Simulation summary

| formula | symmetry | functional | result |
|---|---|---|---|
| RbBaVSe₄ | P2₁/m, monoclinic | r2SCAN+rVV10 shifted to the HSE06 gap | calculated absorption edge offset above Eg 0.15 eV; lowest photon energy with direct absorption coefficient α_dir ≥ 10 μm⁻¹ 2.40 eV; 589 nm absorption coefficient due to k-conserving transitions 1.9 per μm; ideal solar cell efficiency η (thickness L = 0.5 μm, direct absorption) 19.6 % |
| Ni₃O₂(BO₃) | Pbam, orthorhombic | r2SCAN+U | (ρλ)_max (worst transport axis) 201 ×10⁻¹⁶ Ω m²; charge-current spin polarization Pj 100 % |
| Ti₃Cr₈Al | R3m, rhombohedral | r2SCAN meta-GGA | DOS(EF) 0.74 per eV per atom |
| CsTlSiSe₂S | C2/m, monoclinic | r2SCAN with spin–orbit coupling | spin-orbit-induced spin splitting in the valence band 0.00 meV; k-linear spin-splitting coefficient of the valence band 0.00 eV Å; CB spin splitting 0.00 meV; linear spin-splitting coefficient of the conduction band 0.00 eV Å |
| S | P3121 | r2SCAN+rVV10 | electron effective mass mn* (density of states) 1.7 m_e; Nc at room temperature 5.6e+19 cm^-3; ΔE to next CB 0.12 eV; hole effective mass 0.90 m_e; density of states effective mass of holes 2.2 m_e; VB effective density of states at room temperature 8.5e+19 cm^-3 |
| Mg₁₆IrAl₁₂ | R3m, rhombohedral | r2SCAN meta-GGA | cell volume per atom 19 Å^3/atom |
| RhPd₈Au₂ | C2/m, monoclinic | r2SCAN meta-GGA | cell volume per atom 15 Å^3/atom |
| EuAcS2 | P4/mmm | r2SCAN+rVV10 | lightness in the CIE L*a*b* color space 51; a* coordinate in CIELAB color space 33; color parameter b* 38; metric chroma C*ab 50 |
| TlCdAsBr₆ | P312, trigonal | r2SCAN+rVV10 | calculated smallest direct gap 2.91 eV; calculated Eg (with SOC) 2.44 eV |
| HfZn₂ | P6̄2m, hexagonal | r2SCAN meta-GGA | number of 5d electrons per hafnium atom in filled states 3.6; occupied Hf 5d band centre relative to EF -2.10 eV; number of 3d electrons per zinc atom in filled states 9.9; occupied Zn 3d band centre relative to EF -7.59 eV |
| Y₂MgRh₄P₃ | P4̄m2, tetragonal | r2SCAN meta-GGA | imaginary part of the interband dielectric function at 0.5 eV 46; imaginary part of the interband dielectric function at 0.75 eV 36; imaginary part of the interband dielectric function at 1 eV 29; imaginary part of the interband dielectric function at 1.25 eV 30; imaginary part of the interband dielectric function at 1.5 eV 20; imaginary part of the interband dielectric function at 2 eV 13 |
| Sc5TiCo6 | Cmmm | r2SCAN meta-GGA | (ρλ)_max (worst transport axis) 17.0 ×10⁻¹⁶ Ω m²; charge-current spin polarization Pj 53 % |